Simulation summary

Crystal & System & Method & Remark & Result \\
\hline
SiHI$_2$ on Co/Si-terminated CoSi(100) with 20.5 preadsorbed Co atoms/nm² & periodic surface cell of 1.17 square nanometres & r2SCAN+rVV10//rev-vdW-DF2 & the same calculation in rev-vdW-DF2 missed its lab check on clean surfaces; the energy of spin polarization is rev-vdW-DF2's; an adsorbed state may be short-lived; the slab's lower magnetic state isn't used & ΔE$_f$ (vs. HI(g), SiH$_4$(g), H$_2$(g)) -4.45 eV \\
CCCC(CF2)O adsorbed on Al/Cu-terminated θ-CuAl2(101) & - & r2SCAN+rVV10//rev-vdW-DF2 & the same calculation in rev-vdW-DF2 missed its lab check; the surface itself rearranges & formation energy relative to CH$_4$(g), H$_2$O(g), HF(g) and H$_2$(g) 10.07 eV \\
H interstitial near the amorphous Al$_2$O$_3$/bixbyite In$_2$O$_3$(001) interface & 2.1 Å into the amorphous Al2O3 from interface 1, bonded to 1 O at charge +1, bonded to 1 Al at charge -1, Fermi level at the VBM of bixbyite In2O3, against H2 molecules & HISS & one site in one model; not checked against measurements & E^f (q = +1) -4.06 eV; E^f (q = -1) 5.55 eV \\
Ir(C2H4)2Cp adsorbed on Ir(111) precovered with 3.7 NH per nm² & periodic surface cell of 1.61 square nanometres & r2SCAN+rVV10//rev-vdW-DF2 & the same calculation in rev-vdW-DF2 missed its lab check on clean surfaces; the layer has a lower arrangement that the search missed; the search may have missed a lower arrangement of the layer & formation energy (against Ir(C2H4)2Cp(g)) -1.14 eV \\
N_O near the a-HfO$_2$/a-In$_3$GaZn$_2$O$_8$ interface & 0.5 Å into the amorphous HfO2 from interface 1, at a site bonded to 2 Hf + 1 In + 1 Zn, Fermi level at the VBM of amorphous In3GaZn2O8, against N2 molecules and O2 molecules & HISS & one site in one model; includes a wider rearrangement of the stack; not checked against measurements & E^f (q = +1) 3.14 eV \\
oxygen vacancy near the a-La$_2$O$_3$/a-HfO$_2$ interface & 5.8 Å from interface 2 on the amorphous La$_2$O$_3$ side, bonded to 4 La atoms, E$_F$ at the valence-band top of amorphous La$_2$O$_3$, relative to molecular O$_2$ & r2SCAN & one site in one model; not converged with the cell's size; not checked against measurements & E^f (q = +1) 3.33 eV \\
interstitial Cl near the interface of HfO2/SiO2 on Si(001) (model 2) & 1.7 Å into the amorphous SiO2 from interface 4, the lower (001) face of Si against SiO2, bonded to 1 Si at charge +1, bonded to 1 Hf + 1 Si at charge -1, Fermi level at the VBM of Si, against Cl2 molecules & r2SCAN & one site in one model; its rebonding leaves an atom further out short of a bond; not checked against measurements & E^f (q = 0) -0.91 eV \\
fluorine substituting for oxygen in amorphous indium gallium zinc oxide (In:Ga:Zn = 1:4:1) & for E$_F$ at the conduction band minimum and ½F$_2$ and ½O$_2$ reservoirs, at the oxygen site formerly bound to gallium at 1.87 and 2.10 Å and indium at 2.18 Å & DD-PBE0 & a learned potential made the glass; not checked against measurements; one site in one model & defect formation energy E^f[X^q] for q = +1 -1.21 eV \\
Ni(CH3NC(CH3)NCH2)(Me-amd) adsorbed on Al-terminated Ni2Al3(10-11) & Me-amd: N,N'-dimethylacetamidinate & rev-vdW-DF2 & this method missed its lab check & ΔE$_f$ [Ni(s), CH$_4$(g), NH$_3$(g), H$_2$(g) reference] 4.78 eV \\
interstitial H near the SiO$_2$/Al$_{0.25}$Ga$_{0.75}$N interfaces on both polar faces & 2.6 Å into the Al0.25Ga0.75N from interface 2, the N face, (000-1), of Al0.25Ga0.75N against SiO2, bonded to 1 N at charge +1, bonded to 3 Al at charge -1, Fermi level at the VBM of Al0.25Ga0.75N, against H2 molecules & r2SCAN & one site in one model; its depth differs with its charge; not checked against measurements & E^f (q = -1) 4.00 eV \\
interstitial O near the interface of amorphous SiO2 on amorphous InGaZnO4 (model 2) & 5.2 Å into the amorphous InGaZnO4 from interface 2, bonded to 1 O at charge +2, bonded to 1 Si + 2 Zn at charge -2, Fermi level at the VBM of amorphous InGaZnO4, against O2 molecules & r2SCAN & one site in one model; its depth differs with its charge; not checked against measurements & E^f (q = +2) 0.98 eV; E^f (q = +1) 0.84 eV; E^f (q = -1) 1.85 eV; E^f (q = -2) 2.46 eV \\
H at an interstitial site in amorphous In-Mg oxide (In:Mg = 5:1 at. ratio) & mean over sites, E$_F$ = E$_{CBM}$, vs. ½H$_2$ & HSE06 (relaxed in HSE06) & a learned potential made the glass; not checked against measurements & defect formation energy E^f[X^q] for q = +1 -1.04 eV; formation energy of the defect with charge -1 (non-hydride configurations excluded at charge -1) 1.50 eV \\
N replacing Si near the interface of SiO$_2$ on Si(001) & 1.5 Å into the Si from interface 2, at a site bonded to 2 O + 2 Si, Fermi level at the VBM of Si, against N2 molecules and Si & HISS & one site in one model; a nearby site is lower; a lower state of another sort isn't counted; not checked against measurements & E^f (q = -3) 9.37 eV \\
an O vacancy near the interface of amorphous HfO2 on monolayer MoS2 & 6.1 Å into the amorphous HfO2 from interface 2, at a site bonded to 3 Hf, Fermi level at the VBM of monolayer MoS2, against O2 molecules & r2SCAN+rVV10 & one site in one model; not converged with the cell's size; a lower structure may be missing; not checked against measurements & E^f (q = +2) 0.58 eV \\
AlH$_2$ on the Al/Ru-terminated (110) surface of RuAl & - & optB88-vdW//rev-vdW-DF2 & the same calculation in rev-vdW-DF2 missed its lab check & E$_{form}$ (ref. Al(s), H$_2$(g)) -1.84 eV \\
CH3O adsorbed on Mo(110) precovered with 1.1 PhMe per nm² & periodic surface cell of 1.75 square nanometres & rev-vdW-DF2 & this method missed its lab check on clean surfaces & ΔE$_f$ (vs. CH$_4$(g), H$_2$O(g), H$_2$(g)) -0.47 eV \\
SiHF on Pt(111) & - & rev-vdW-DF2 & this method missed its lab check & ΔE$_f$ (vs. HF(g), SiH$_4$(g), H$_2$(g)) -3.11 eV \\
CH$_3$NC(CH$_3$)NCH on the Co/Si-terminated (110) surface of CoSi$_2$ & - & r2SCAN+rVV10//rev-vdW-DF2 & the same calculation in rev-vdW-DF2 missed its lab check & ΔE$_f$ (vs. CH$_4$(g), NH$_3$(g), H$_2$(g)) 4.05 eV \\
a Ga vacancy near the interface of pseudomorphic Al0.25Ga0.75N on GaN(0001) & 6.1 Å into the Al0.25Ga0.75N from interface 2, the N face, (000-1), of GaN against Al0.25Ga0.75N, at a site bonded to 4 N, Fermi level at the VBM of GaN, against α-Ga & HISS & one site in one model; a hybrid's energy for a metal is a doubtful reference; not checked against measurements & E^f (q = 0) 8.12 eV; E^f (q = -1) 9.70 eV; E^f (q = -2) 11.79 eV; E^f (q = -3) 14.35 eV \\
Al(CH$_3$)$_3$F adsorbed on the Al-terminated Al$_3$Ta(110) surface pre-covered by 8.6 C nm⁻² & periodic surface cell of 1.4 square nanometres & rev-vdW-DF2 & this method missed its lab check on clean surfaces; the surface itself rearranges; the layer rearranges into a lower form than its reference; the layer has a lower arrangement that the search missed; may include a further rebuilding of the surface & ΔE$_f$ [Al(s), CH$_4$(g), HF(g), H$_2$(g) reference] -1.80 eV \\
missing Si atom close to the Al$_2$O$_3$/Si(001) heterointerface & 4.6 Å into the Si from interface 2, the lower (001) face of Si against Al2O3, at a site bonded to 4 Si, Fermi level at the VBM of Si, against Si & HISS & one site in one model; not checked against measurements & E^f (q = +2) 4.13 eV; E^f (q = +1) 3.95 eV; E^f (q = 0) 4.25 eV \\
amorphous indium gallium zinc oxide (In:Ga:Zn = 3:1:1 in atomic ratio) with interstitial fluorine & site where it relaxes to a fluoride ion in the -1 charge state, F coordinated to two In (2.20, 2.25 Å) and one Zn (2.26 Å), Fermi level at the CBM, referenced to ½F$_2$ & HSE06 (relaxed in HSE06) & a learned potential made the glass; not checked against measurements; one site in one model & defect formation energy E^f[X^q] for q = -1 -2.66 eV \\
NH$_2$NH on the (211) surface of rhodium precovered with 5.6 chlorine atoms per nm² & periodic surface cell of 1.07 square nanometres & RPBE//rev-vdW-DF2 & the same calculation in rev-vdW-DF2 missed its lab check on clean surfaces & formation energy ΔE$_f$ with respect to gaseous NH$_3$ and H$_2$ 1.75 eV; E$_{ads}$ − E$_{ads}$(clean surface), positive if weaker 0.45 eV \\
O interstitial near the m-HfO$_2$(001)/a-SiO$_2$ interface & 0.3 Å into the monoclinic HfO2 from interface 2, bonded to 2 Si at charge +2, bonded to 2 Si at charge -2, Fermi level at the VBM of monoclinic HfO2, against O2 molecules & HSE06 & one site in one model; the defect moves or rebonds away from this site; its depth differs with its charge; not checked against measurements & E^f (q = +1) -0.53 eV \\
SiH$_2$CH$_3$ on Ru/Si-terminated CsCl-type RuSi(110) precovered with 14.4 Si atoms per square nanometre & periodic surface cell of 0.97 square nanometres & r2SCAN+rVV10//rev-vdW-DF2 & the same calculation in rev-vdW-DF2 missed its lab check on clean surfaces; the surface itself rearranges & ΔE$_f$ (vs. CH$_4$(g), SiH$_4$(g), H$_2$(g)) -0.12 eV; E$_{ads}$ − E$_{ads}$(clean surface), positive if weaker 1.13 eV \\
H-occupied O vacancy in amorphous In-Sc oxide with In:Sc = 5:1 & mean across sites, E$_F$ at CBM, reservoirs ½O$_2$ and ½H$_2$ & r2SCAN & a learned potential made the glass; not checked against measurements & defect formation energy E^f[X^q] for q = +1 3.25 eV \\
O monovacancy near the interface of Al$_2$O$_3$-capped, In-terminated InAs(001) & 4.5 Å into the amorphous Al2O3 from interface 2, the lower cation-terminated (001) face of InAs against Al2O3, at a site bonded to 3 Al, Fermi level at the VBM of InAs, against O2 molecules & r2SCAN & one site in one model; not checked against measurements & E^f (q = +1) 6.02 eV; E^f (q = 0) 6.20 eV \\
V_As near the interface of Al$_2$O$_3$ with cation-terminated In$_{0.5}$Ga$_{0.5}$As(001) & 4.9 Å into the In0.5Ga0.5As from interface 1, the upper cation-terminated (001) face of In0.5Ga0.5As against Al2O3, at a site bonded to 2 Ga + 2 In, Fermi level at the VBM of In0.5Ga0.5As, against grey As & HISS & one site in one model; includes a wider rearrangement of the stack; not checked against measurements & E^f (q = +1) 2.28 eV; E^f (q = -2) 5.77 eV \\
interstitial H near the interface of HfO2 on Si(001) & 0.7 Å into the amorphous HfO2 from interface 1, the upper (001) face of Si against HfO2, bonded to 1 O at charge +1, bonded to 1 Hf + 1 Si at charge -1, Fermi level at the VBM of Si, against H2 molecules & r2SCAN & one site in one model; its depth differs with its charge; not checked against measurements & E^f (q = +1) -0.67 eV \\
a Ge vacancy near the interface of SiO2 on Si0.5Ge0.5(001) strained to Si & 2.1 Å into the Si0.5Ge0.5 from interface 1, at a site bonded to 2 Ge + 2 Si, Fermi level at the VBM of Si0.5Ge0.5, against Ge & r2SCAN & one site in one model; the defect moves or rebonds away from this site; the carrier is trapped on other atoms nearby; its rebonding leaves an atom further out short of a bond; not checked against measurements & E^f (q = -1) 1.77 eV \\
SiHI$_2$* on Si-terminated PtSi(011) (b < a < c) at a preadsorbed I coverage of 6.3 nm⁻² & periodic surface cell of 1.58 square nanometres & RPBE//rev-vdW-DF2 & the same calculation in rev-vdW-DF2 missed its lab check on clean surfaces & ΔE$_f$ (vs. HI(g), SiH$_4$(g), H$_2$(g)) 0.88 eV; E$_{ads}$ − E$_{ads}$(clean surface), positive if weaker 2.73 eV \\
NH2 adsorbed on Ru(10-15) precovered with 1.2 dmbd per nm² & 1.69 nm² cell, dmbd: 2,3-dimethylbutadiene & rev-vdW-DF2 & this method missed its lab check on clean surfaces & formation energy ΔE$_f$ with respect to gaseous NH$_3$ and H$_2$ -1.27 eV \\